DFT results

Task: estimate the r²SCAN result for an O atom (bonded to 2 In and 2 Zn; to 1 In and 2 Zn without the defect; 4.00 Å from the defect) at an O vacancy (charge 0; the missing O was bonded to 2 Ga and 1 Zn; nearest metals Ga at 1.4 Å, Zn at 1.4 Å, Ga at 2.1 Å, Zn at 3.5 Å and Zn at 3.6 Å) in a-InGaZnO₄ (cooling rate 3 K/ps) (remark: such values missed their lab check; a learned potential made the glass).
Answer: quadrupole coupling C_Q of ¹⁷O -2.06 MHz and field-gradient asymmetry η 0.38